First-principles data

rhombohedral Ti2YScO6 in R32, at 4.5 GPa; DFT (PBEsol); density of states N(E) averaged over approximately EF ± 0.2 eV 0.425 states/eV per atom; spin polarisation in the vicinity of the Fermi level 62.41 %; largest local magnetic moment (spin contribution) 0.504 Bohr magnetons
orthorhombic NaIO2F2 in Cmcm; HSE06@PBE; computed lowest direct bandgap 5.873 eV
monoclinic Al3YIn2N6 in Cm; HSE06@PBE; computed lowest direct bandgap 2.689 eV
cubic SiIn in Fm-3m; PBE+D3(BJ) (remark: doubtful: it includes the strain energy of another functional's geometry); energy relative to the I-4m2 phase 15.73 meV atom⁻¹
rock-salt calcium oxide in Fm-3m, +3% biaxial strain in the (001) plane, other dimensions held; PBEsol+D4; lowest zone-centre optic mode frequency (negative when imaginary) 209.9 cm-1; orientationally averaged electronic relative permittivity εr,∞ 3.837; vs experiment: unstrained CaO (Fm-3m): electronic permittivity 3.4 (from n squared)
orthorhombic Nb2HfSi3 in Cmmm; PET-OMAD-S (machine-learned potential) (remark: without LO-TO splitting); highest-frequency Γ mode without LO–TO splitting 386 cm-1
trigonal Mo2W2Se5Te3 in P3m1, +2.4% shear strain between [11-20] and [1-100]; DFT-LDA; computed lowest direct bandgap 0.959 eV
Sb2SeTe2, two-dimensional (2D) nanosheet, -0.75% uniaxial strain along a shortest lattice vector; WC (remark: doubtful); direction-averaged hole mass mh (harmonic mean) 0.570 m_0